Sn2Ca, (10-10) slab, ~12 Å thick by GGA-PBEsol => length of lattice vector a 4.481 Å, cell parameter along the b axis 5.062 Å, average nearest-neighbor distance ⟨d_NN⟩ 2.966 Å, distance between the outermost atomic planes 10.95 Å
YLu2TaO7 (Cmcm) by r²SCAN => length of lattice vector a 7.335 Å, cell parameter along the b axis 10.34 Å, length of lattice vector c 7.398 Å
rubidium bromide (RbBr) (R3m) by HSE => length of lattice vector a 4.817 Å, length of lattice vector c 25.35 Å, density 3.235 g/cc, average nearest-neighbor distance ⟨d_NN⟩ 3.479 Å, average distance from Rb to its 6 nearest neighbors 3.492 Å; vs experiment: RbBr (cubic, Fm-3m): density = 3.35 g/cm³ (298 K)
AlFeMnMo (F-43m) by GGA-PBEsol => length of lattice vector a 5.804 Å, density 7.939 g/cc, average nearest-neighbor distance ⟨d_NN⟩ 2.513 Å, closest atom–atom distance 2.513 Å
Nb7Ru6B8 (P6/m), P substituting for B (6-fold site), 1 in 16 by r²SCAN => length of lattice vector a 9.519 Å, length of lattice vector c 3.176 Å, ⟨d⟩ from the doped site to its 6 NNs 2.347 Å, volume change per atom 1.477 %
Sr2Ba3Sb3 (P63/mcm) by r²SCAN => length of lattice vector a 9.936 Å, length of lattice vector c 7.612 Å
SnPt2Sc (P63/mmc), substitutional zinc on the tin site (Zn(Sn)), 1/8 substitution by r²SCAN => length of lattice vector a 4.427 Å, length of lattice vector c 8.701 Å, ⟨d⟩ from the doped site to its 6 NNs 2.615 Å, volume change per atom -1.033 %
Cu2Ag2Co (Fmmm) by GGA-PBEsol => length of lattice vector a 3.846 Å, cell parameter along the b axis 3.848 Å, length of lattice vector c 17.98 Å, density 10.03 g/cc, average nearest-neighbor distance ⟨d_NN⟩ 2.550 Å, average distance from Ag to its 12 nearest neighbors 2.772 Å
GaRu4Ta2Zr (C2/m) by r²SCAN => length of lattice vector a 7.658 Å, cell parameter along the b axis 4.421 Å, length of lattice vector c 7.756 Å, density 12.42 g/cc, average nearest-neighbor distance ⟨d_NN⟩ 2.663 Å, average distance from Zr to its 8 nearest neighbors 2.741 Å
AuSn (Pm-3m) by r²SCAN => length of lattice vector a 3.520 Å, density 12.02 g/cc, average nearest-neighbor distance ⟨d_NN⟩ 3.049 Å, closest atom–atom distance 3.049 Å; vs experiment: AuSn (δ, NiAs type, P63/mmc): density = 11.74 g/cm³
K2FeRuO6 (R-3m) by r²SCAN => length of lattice vector a 5.461 Å, length of lattice vector c 26.99 Å, density 4.731 g/cc, average nearest-neighbor distance ⟨d_NN⟩ 2.049 Å, average distance from Fe to its 6 nearest neighbors 1.970 Å
pentatitanium trisilicide (Ti5Si3) (P63/mcm), substitutional platinum on the titanium site (Pt(Ti)) (15-fold site), 1/20 substitution by GGA-PBEsol => length of lattice vector a 7.396 Å, length of lattice vector c 5.062 Å, ⟨d⟩ from the doped site to its 15 NNs 2.962 Å, volume change per atom -0.756 %
beta-beryllium monoxide, substitutional gold on the beryllium site (Au(Be)), 1/32 substitution by HSE => length of lattice vector a 4.653 Å, length of lattice vector c 2.708 Å, ⟨d⟩ from the doped site to its 4 NNs 2.077 Å, volume change per atom 3.606 %
Al4PtCeGe2 (R-3m) by GGA-PBEsol => length of lattice vector a 4.180 Å, length of lattice vector c 31.16 Å
Sb6S2Se3Te4 (P1) by rev-vdW-DF2 => length of lattice vector a 4.141 Å, cell parameter along the b axis 10.02 Å, length of lattice vector c 10.92 Å
Au2Zr (I4/mmm), substitutional cadmium on the gold site (Cd(Au)), 1/18 substitution by r²SCAN => length of lattice vector a 3.575 Å, length of lattice vector c 8.861 Å, ⟨d⟩ from the doped site to its 10 NNs 2.951 Å, volume change per atom 0.695 %
Mn3Si4 (I4/mmm), Ge substituting for Si (next to 8 Mn and 6 Si), 1 in 20 by GGA-PBEsol => length of lattice vector a 2.883 Å, length of lattice vector c 18.43 Å, ⟨d⟩ from the doped site to its 14 NNs 2.624 Å, volume change per atom 0.822 %
Sn3PdPt2La2Ca (Amm2) by r²SCAN => length of lattice vector a 4.190 Å, cell parameter along the b axis 13.22 Å, length of lattice vector c 7.577 Å, density 9.265 g/cc, average nearest-neighbor distance ⟨d_NN⟩ 2.920 Å, closest atom–atom distance 2.813 Å
grossite monocalcium dialuminate, substitutional copper on the aluminum site (Cu(Al)) (site 2 of 2), 1/16 substitution by HSE => length of lattice vector a 12.92 Å, cell parameter along the b axis 8.889 Å, length of lattice vector c 5.454 Å, ⟨d⟩ from the doped site to its 4 NNs 1.852 Å, volume change per atom 0.651 %
hexagonal Pd2Ge (P-62m) by r²SCAN => length of lattice vector a 6.682 Å, length of lattice vector c 3.500 Å; vs experiment: a = 6.712, c = 3.408 Å (Fe2P type)
YSc4Hf (Amm2), Zr substituting for Y, 1 in 6 by r²SCAN => length of lattice vector a 5.202 Å, cell parameter along the b axis 3.320 Å, length of lattice vector c 17.53 Å, ⟨d⟩ from the doped site to its 12 NNs 3.290 Å, volume change per atom -1.142 %
LaAg2Al2 (I4/mmm) by r²SCAN => length of lattice vector a 4.533 Å, length of lattice vector c 10.47 Å
ordered Ta0.6Nb0.4 (I4/mmm) by r²SCAN => length of lattice vector a 3.307 Å, length of lattice vector c 16.50 Å
Mo5Nb6Ge (C2/m), substitutional tungsten on the molybdenum site (W(Mo)) (site 3 of 3), 1/10 substitution by r²SCAN => length of lattice vector a 7.896 Å, cell parameter along the b axis 13.65 Å, length of lattice vector c 4.540 Å, ⟨d⟩ from the doped site to its 14 NNs 2.976 Å, volume change per atom 0.088 %
TlNa2As (P21/m), substitutional lead on the sodium site (Pb(Na)) (next to 4 As, 5 Na and 3 Tl), 1/24 substitution by r²SCAN => length of lattice vector a 6.384 Å, cell parameter along the b axis 4.460 Å, length of lattice vector c 7.913 Å, ⟨d⟩ from the doped site to its 12 NNs 3.408 Å, volume change per atom 1.318 %
Hf2CN (I41/amd), substitutional phosphorus on the nitrogen site (P(N)), 1/8 substitution by r²SCAN => length of lattice vector a 4.624 Å, length of lattice vector c 9.309 Å, ⟨d⟩ from the doped site to its 6 NNs 2.436 Å, volume change per atom 3.260 %
Sn4AgPd (P4/mmm) by r²SCAN => length of lattice vector a 4.653 Å, length of lattice vector c 6.674 Å
Al8Fe4La (I4/mmm) by r²SCAN => length of lattice vector a 8.889 Å, length of lattice vector c 5.012 Å; vs experiment: a = 8.82 Å (ThMn12 type, X-ray diffraction)
ScAg8 (I4/mmm) by r²SCAN => length of lattice vector a 8.754 Å, length of lattice vector c 4.159 Å, density 9.461 g/cc, average nearest-neighbor distance ⟨d_NN⟩ 2.909 Å, closest atom–atom distance 2.905 Å
Sn2Ag2Au3 (C2/m), substitutional cadmium on the silver site (Cd(Ag)), 1/8 substitution by GGA-PBEsol => length of lattice vector a 11.65 Å, cell parameter along the b axis 3.687 Å, length of lattice vector c 6.728 Å, ⟨d⟩ from the doped site to its 12 NNs 3.099 Å, volume change per atom 2.681 %
Mg8B31Ge (P1) by r²SCAN => length of lattice vector a 7.106 Å, cell parameter along the b axis 7.116 Å, length of lattice vector c 8.672 Å
NbZr3C2N2 (R-3m) by r²SCAN => length of lattice vector a 3.248 Å, length of lattice vector c 31.77 Å